Zr3SnO8 in P-43m, No. 215; HSE06 hybrid DFT; enthalpy of formation -3.12 eV per atom
WReS4 in Pmmn, No. 59; vdW-DF3-opt2; enthalpy of formation -0.71 eV per atom
WPt4Cu3 in I4/mmm, No. 139; r2SCAN+SOC (remark: doubtful: it includes the strain energy of another functional's geometry); enthalpy of formation -0.18 eV per atom
FeOs2RuAl8 in Pm, No. 6; HSE06 hybrid DFT (remark: doubtful: it includes the strain energy of another functional's geometry); enthalpy of formation -0.49 eV per atom
Cd2GaNO2 in Cmc21; HSE06 hybrid DFT; enthalpy of formation -0.90 eV per atom
ordered AgAl0.5Ga0.5Te2 in P21, No. 4; r2SCAN-L (remark: doubtful: it includes the strain energy of another functional's geometry); enthalpy of formation -0.32 eV per atom
RhPt2Pd8 in C2/m, No. 12; PET-OMat-S (machine-learned potential); enthalpy of formation 0.00 eV per atom
MgPt3Ga3 in R-3, No. 148; HSE06 hybrid DFT (remark: doubtful: it includes the strain energy of another functional's geometry); enthalpy of formation -0.79 eV per atom
NbWS4 in Cm, No. 8, isolated sheet, 1-layer; rev-vdW-DF2; enthalpy of formation -1.01 eV per atom
Mg2ZnCd3Se4Te2 in Cm; DFT (PBEsol); enthalpy of formation -0.71 eV per atom
Ta3V8Au in P3m1, No. 156; DFT-LDA (remark: doubtful: it includes the strain energy of another functional's geometry); enthalpy of formation -0.03 eV per atom
RuPt7Al8 in Pm-3m, No. 221; HSE06 hybrid DFT (remark: doubtful: it includes the strain energy of another functional's geometry); enthalpy of formation -1.09 eV per atom
HfTiSn in P-62m; DFT-LDA (remark: doubtful: it includes the strain energy of another functional's geometry); enthalpy of formation -0.41 eV per atom
SnPt2STe3Se2 in Cm; HSE06+D3(BJ) (remark: doubtful: it includes the strain energy of another functional's geometry); enthalpy of formation -0.35 eV per atom
Pd6CuAs in I4/mmm; HSE06 hybrid DFT (remark: doubtful: it includes the strain energy of another functional's geometry); enthalpy of formation -0.31 eV per atom
Zr3Pt2Se10 in C2/m; rev-vdW-DF2; enthalpy of formation -0.94 eV per atom